First-principles data

1. ZnGeAsP (Cc): HSE06 hybrid DFT valence-band N_v*K* at the HSE06 level 1.0, HSE06 hole effective mass along the lightest direction 0.29 m_0, maximum effective mass of holes over all directions with the HSE06 hybrid functional 0.42 m_0, minimum vertical separation between the two highest valence bands near the VBM (HSE06) 0.03 eV, assured hole complexity factor calculated with the HSE06 hybrid functional 1.0, assured valence-band density of states effective mass at the HSE06 level 0.35 m_0
2. ordered CuGa0.5Al0.5S2 (I-4): HSE06 hybrid DFT valence-band N_v*K* at the HSE06 level 1.0, HSE06 hole effective mass along the lightest direction 0.90 m_0, maximum effective mass of holes over all directions with the HSE06 hybrid functional 1.31 m_0, minimum vertical separation between the two highest valence bands near the VBM (HSE06) 0.07 eV, assured hole complexity factor calculated with the HSE06 hybrid functional 1.0, assured valence-band density of states effective mass at the HSE06 level 1.11 m_0
3. monoclinic copper germanium sulphide: HSE06 hybrid DFT valence-band N_v*K* at the HSE06 level 2.7, HSE06 hole effective mass along the lightest direction 0.25 m_0, maximum effective mass of holes over all directions with the HSE06 hybrid functional 2.63 m_0, minimum vertical separation between the two highest valence bands near the VBM (HSE06) 0.03 eV, assured hole complexity factor calculated with the HSE06 hybrid functional 2.7, assured valence-band density of states effective mass at the HSE06 level 1.19 m_0
4. Cu2BeGeTe4 (I-4): HSE06 hybrid DFT valence-band N_v*K* at the HSE06 level 1.2, HSE06 hole effective mass along the lightest direction 0.34 m_0, maximum effective mass of holes over all directions with the HSE06 hybrid functional 0.39 m_0, minimum vertical separation between the two highest valence bands near the VBM (HSE06) 0.03 eV, assured hole complexity factor calculated with the HSE06 hybrid functional 1.2, assured valence-band density of states effective mass at the HSE06 level 0.43 m_0